Computed values

crystal & case & functional & electronic density of states near the Fermi level (within about 0.2 eV) [states/eV per atom] & avg. Fermi velocity v$_{F}$ [10⁵ m/s] & half-trace of the in-plane stress tensor (compression negative) [GPa] \\
\hline
Pd & -3% biaxial strain in the (110) plane & DFT (PBE) & 2.051 & 3.044 & -6.541 \\